First-principles data

At the r²SCAN+rVV10 level, zinc-blende Sn$_{0.5}$Si$_{0.5}$ shows a ρ of 4.52 g/cm3, an E$_{compound}$ − E$_{competing}$ phases of 148 meV atom⁻¹ and a cohesive energy (E$_{coh}$) of 3.97 eV/atom.

According to DFT (PBEsol), SrSc3Te6 (C2/m) has an average volume per atom of 32.9 Å^3/atom.

According to DFT (r2SCAN), the orthorhombic CoNi$_2$Si$_6$(010) surface (Immm) (spin-restricted) has a surface formation energy of 1.53 J m-2.

According to Boltzmann equation in PET-MAD, on a structure that the potential relaxed and DFT didn't, hexagonal lead metastannate (P6$_3$mc) (temperature: 300) has an orientationally averaged κ$_{ph}$ at T = 300 K from the BTE with MLIP force constants of 5.71 W/(m K), a lattice contribution to the thermal conductivity at 300 K, maximum over all directions (Boltzmann transport, machine-learnt potential) of 11.77 W/(m K), a smallest eigenvalue of κ$_{lat}$ (ML potential, phonon BTE, T = 300 K) of 2.69 W/(m K), a ratio of maximum to minimum directional lattice thermal conductivity at 300 K from the Boltzmann transport equation with a machine learning interatomic potential of 4.38, an isotopically pure mean κ$_L$ at 300 K (MLIP, BTE) of 5.81 W/(m K) and a phonon ⟨Γ/ω⟩ at 300 K (MLIP, BTE) of 3.04 %.

At the DFT (PBEsol) level, hexagonal CaGa$_2$ (P6/mmm) shows a magnetic moment per atom of 0.00 Bohr magnetons per atom.

According to r²SCAN+U, rhombohedral Ba$_3$NiO$_4$ (R$\bar{3}$) has a calculated energy band gap of 2.31 eV.

At the r²SCAN+U, at 0 K, by one route level, Bi2MnTiO6 (R3) shows a P$_s$ of 109.5 μC/cm2.

According to hybrid DFT (HSE06), orthorhombic RhIr$_2$ (Immm) has an E$_f$ of -0.03 eV/atom.

According to Boltzmann equation in r²SCAN+U, Mg2MnF6 (P-31m) (temperature: 300) (remark: without scattering by spins) has a r2SCAN+U direction-averaged lattice thermal conductivity κ$_L$ at 300 K of 8.20 W/(m K), a r2SCAN+U BTE phonon thermal conductivity κ$_{ph}$ in the direction of poorest heat conduction at 300 K of 6.78 W/(m K) and a lattice thermal conductivity anisotropy κ$_{max}$/κ$_{min}$ at 300 K (r2SCAN+U, BTE) of 1.31.

According to r²SCAN+rVV10, for the best-conducting or the mean polarisation, tetragonal LiLaSnBi (P4/nmm) (remark: above a zero of ε1 at 1.72 eV that is too damped to count) has a lowest plasmon energy (best-conducting or mean polarization) of 12.93 eV.

At the r²SCAN+rVV10 level, orthorhombic W$_5$Mo (Cmmm) shows an E$_{compound}$ − E$_{competing}$ phases of 2 meV atom⁻¹, a cohesive energy (E$_{coh}$) of 8.00 eV/atom and a density of states at the Fermi energy of 0.42 per eV per atom.

According to DFT (r2SCAN), the tetragonal MnCu$_3$(103) surface (P4/mmm) has a surface formation energy of 1.75 J m-2.

According to DFT (r2SCAN), tetragonal Pb$_2$MoO$_4$ (P$\bar{4}$) has a G of 33 GPa and a Young's modulus of 83 GPa.

According to DFT (r2SCAN), orthorhombic BaTa$_3$O$_8$ (Cmmm) has an average volume per atom of 13.2 Å^3/atom.

At the Boltzmann equation in r²SCAN+U level, hexagonal MoBO3 (P6322, hexagonal) (remark: without scattering by spins) shows a lattice thermal conductivity anisotropy κ$_{max}$/κ$_{min}$ at 300 K (r2SCAN+U, BTE) of 1.11, a r2SCAN+U BTE phonon thermal conductivity κ$_{ph}$ in the direction of poorest heat conduction at 300 K of 26.99 W/(m K) and a r2SCAN+U direction-averaged lattice thermal conductivity κ$_L$ at 300 K of 27.9 W/(m K).

At the DFT (r2SCAN) level, trigonal RbCoTe$_2$ (P$\bar{3}$m1) shows an E$_f$ of -0.46 eV/atom.

At the DFT (r2SCAN) level, the hexagonal TiRuGe(20$\bar{2}$1) surface (P$\bar{6}$2m) shows a surface formation energy of 1.80 J m-2.

According to DFT (r2SCAN), Mg2CdAs2 (Ibca) has a K$_0$ of 55 GPa.

At the a fit to the RPA's screening (on r²SCAN's bands) level, trigonal CaMgAl$_4$C$_4$ (P$\bar{3}$m1) shows a screening parameter of 1.33 Å⁻¹.

According to Meep, on r²SCAN with the gap of HSE06, trigonal MgPdF$_6$ (P$\bar{3}$1c) has a wire-grid PER at 193 nm of 27.6 dB and an optical transmission through the wire-grid polarizer (WGP) at 193 nm of 31 %.

According to HSE06, of the electrons alone, at long wavelengths, La3ThO5N (P-3m1) has a Δn of 0.010 and a refractive index of 2.163.

According to anisotropic Eliashberg theory in r²SCAN, tetragonal NdZn$_3$Pb (I4mm) has a Tc within anisotropic Migdal-Eliashberg theory at the r2SCAN level of 0.1 K.

According to r²SCAN+rVV10, the (310) surface of CaPb4Te5 (I4/m) has a surface formation energy of 0.35 J m-2.

At the r²SCAN+U level, orthorhombic Li$_2$CuPO$_4$ (Pmn2$_1$) shows an E$_f$ of -2.24 eV/atom.